First-principles data

formula & space group & system & method & result \\
\hline
PmPt2B2C & I4/mmm & - & r2SCAN & spread of the superconducting gap over the Fermi surface in r2SCAN 111 %; coherence length without defects in r2SCAN 483 nm; London penetration depth without defects in r2SCAN 68 nm; product of λ and the phonons' mean square energy in r2SCAN 790 meV²; logarithmic mean energy of the phonons that couple in r2SCAN 24.5 meV \\
ZnBeGeS₄ & I4̄ & temperature: 300, grain: 20 & Boltzmann equation in PET-MAD, on a structure that the potential relaxed and DFT didn't & mean lattice thermal conductivity at 300 K by the Boltzmann equation in a learned potential 14.61 W/(m K); lattice thermal conductivity in its best direction at 300 K by the Boltzmann equation in a learned potential 14.77 W/(m K); lattice thermal conductivity in its worst direction at 300 K by the Boltzmann equation in a learned potential 14.27 W/(m K); ratio of the best direction's lattice thermal conductivity to the worst's at 300 K by the Boltzmann equation in a learned potential 1.04; mean lattice thermal conductivity with one isotope of each element at 300 K by the Boltzmann equation in a learned potential 15.36 W/(m K); mean width of the phonons, as a share of their frequency, at 300 K by the Boltzmann equation in a learned potential 0.80 % \\